First-principles data

* Y₃BiTe₂ (C2/m, #12): DFT (r2SCAN) volume per atom 30.1 A^3/atom
* Cu₂MnSiTe₄ (I-42m, #121): r2SCAN+rVV10 volume per atom 26.8 A^3/atom